First-principles data

a single Pb adatom on W(100); RPBE (remark: the same calculation in r2SCAN+rVV10 missed its lab check on barriers); adatom migration barrier for hopping in the most favorable direction 0.643 eV; second-lowest directional hopping barrier for surface diffusion 0.920 eV; energy barrier for the exchange mechanism with a surface atom 1.498 eV
single W adatom on Cu(100) with 0.25 ML Ag substituted into the top layer; RPBE (remark: not checked against measurements; the adatom is metastable, as it's lower once it enters or rearranges the surface; the added element's arrangement is assumed); adatom migration barrier for hopping in the most favorable direction 0.617 eV; energy barrier for the exchange mechanism with a surface atom 0.262 eV